First-principles data

LAK on r²SCAN geometries predicts that GaAs (F-43m) with a substitutional zinc concentration of 1.4×10²¹ cm⁻³ (6.25% of the gallium sublattice) (periodic array of neutral dopants, at the undoped r2SCAN lattice, no spin-orbit coupling) (remark: the same calculation in HSE06 missed its lab check) has a rise of the absorption edge (undoped host with as many holes in rigid bands) of 0.627 eV, an optical effective mass (undoped host with as many holes in rigid bands) of 0.453 m_e and a unscreened plasma energy (undoped host with as many holes in rigid bands) of 2.05 eV.